At the harmonic transition-state theory on rev-vdW-DF2 level, Ir(CH2CHCH2)3* → Ir(CH2CHCH2)2(CH2CHCH)* + H* on Ir(111) precovered with 5.6 NH/nm² (1.61 nm² surface supercell) (remark: this method missed its lab check on clean surfaces' barriers; the layer has a lower arrangement that the search missed; the search may have missed a lower arrangement of the layer; may be too fast, as any rise to the separated fragments isn't counted) shows a log₁₀ of the forward rate constant k_f (s⁻¹) at 200 °C of 6.0, a log₁₀ of the forward rate constant k_f (s⁻¹) at 300 °C of 7.2, a log₁₀ of the forward rate constant k_f (s⁻¹) at 400 °C of 8.0 and a log10(reaction probability per collision from the gas) at 300 °C, site blocking by the layer ignored of -4.2. At the harmonic transition-state theory on rev-vdW-DF2 level, the dissociation of adsorbed N2H4 into 2 adsorbed NH2 on Rh(111) at a Cp precoverage of 1.9 nm⁻² (1.57 nm² surface supercell) (remark: this method missed its lab check on clean surfaces' barriers) shows a log₁₀ of the forward rate constant k_f (s⁻¹) at 200 °C of 8.7, a log₁₀ of the forward rate constant k_f (s⁻¹) at 300 °C of 9.4, a log₁₀ of the forward rate constant k_f (s⁻¹) at 400 °C of 9.8 and a log10 of the reverse rate constant in s⁻¹ at 300 °C, per site at unit coverages of -1.9. According to harmonic transition-state theory on RPBE//rev-vdW-DF2, the reaction Ru(CH2CHCHCH2)(PhEt)* → Ru(CH2CHCHCH)(PhEt)* + H* on Ru(0001) precovered with 3.8 NH per nm² (1.59 nm² cell, PhEt: ethylbenzene) (remark: a bond is so stretched that an adsorbate may be little more than its pieces; may be too fast, as any rise to the separated fragments isn't counted; the reactant is unbound in this method, so this means little) has a log₁₀ of the forward rate constant k_f (s⁻¹) at 200 °C of 6.5, a log₁₀ of the forward rate constant k_f (s⁻¹) at 300 °C of 7.5 and a log₁₀ of the forward rate constant k_f (s⁻¹) at 400 °C of 8.3. According to harmonic transition-state theory on r2SCAN+rVV10//rev-vdW-DF2, the reaction (CH3)3CNH2* → (CH3)3CNH* + H* on Mo(110) precovered with 5.3 I per nm² (1.12 nm² cell) (remark: the same calculation in rev-vdW-DF2 missed its lab check on clean surfaces' barriers; the layer rearranges into a higher form than its reference, and a lower one may exist; may be too fast, as any rise to the separated fragments isn't counted) has a log₁₀ of the forward rate constant k_f (s⁻¹) at 200 °C of 3.9, a log₁₀ of the forward rate constant k_f (s⁻¹) at 300 °C of 5.5 and a log₁₀ of the forward rate constant k_f (s⁻¹) at 400 °C of 6.6.